Q: What does the study of a defect in HSE06 (with r2SCAN's lattice and size correction) give for Ru at the In position (RuIn) in calcium ferrite-type strontium indium oxide?
A: The EC − ED (HSE06) is 1.02 eV and the deepest defect level from the nearest band edge (HSE06) is 1.31 eV.